First-principles data

Li₂NiO₂, (0001)-oriented slab, around 10 angstroms thick, outermost lithium swapped out for silver by PBEsol+SOC -> net magnetization 0.3 μB/atom
hexagonal Mn₂Fe₅Co (P6̄m2, #187) by PBEsol (remark: doubtful) -> net magnetization 0.0 μB/atom
rhombohedral MgNi₃F₈ (R3̄m, #166), two-dimensional structure, number of layers: 1 by rev-vdW-DF2 -> net magnetization 0.5 μB/atom
Ni6AgBi (P4/mmm) by PBEsol (remark: doubtful) -> net magnetization 0.2 μB/atom
URhIn (P-62m), (10-10) surface, 6.2 Å film by PBEsol -> net magnetization 0.8 μB/atom
tetragonal Ru₄CoAu₄ (I4/mmm, #139) by HSEsol -> net magnetization 0.8 μB/atom
HfFePtAl (F-43m) by HSE06 -> net magnetization 0.3 μB/atom
CoNiAuCuN (Pmmm) by PBEsol+SOC -> net magnetization 0.3 μB/atom
tetragonal CsGdTe₄(100) slab (P4/nbm, #125), thickness t = 13.5 Å by HSE06 -> net magnetization 1.2 μB/atom
orthorhombic MnFe₄(001) slab (Fmmm, #69), thickness t = 9.9 Å by HSE06 -> net magnetization 2.9 μB/atom
monoclinic VAlO₃(100) slab (P2₁/m, #11), thickness t = 4.9 Å by PBEsol+U (remark: not the ground state) -> net magnetization 0.4 μB/atom
tetragonal FePt₅Zn₄(110) slab (P4/mmm, #123), thickness t = 6.0 Å by HISS -> net magnetization 0.4 μB/atom
tetragonal PuMn₂Si₂(100) slab (I4/mmm, #139), thickness t = 3.8 Å by PBEsol+SOC (remark: doubtful) -> net magnetization 0.2 μB/atom
ScAu₅, (010)-oriented slab, around 8 angstroms thick, outermost gold swapped out for nickel by PBEsol -> net magnetization 0.0 μB/atom
rhombohedral FePtPdNi (R3m, #160) by HSE06 -> net magnetization 1.2 μB/atom
orthorhombic BaYb₂NiO₅ (Immm, #71) by PBEsol+SOC (remark: doubtful: the run may have ended in a false, metastable or unconverged electronic or spin state; 4f moments left out) -> net magnetization 0.1 μB/atom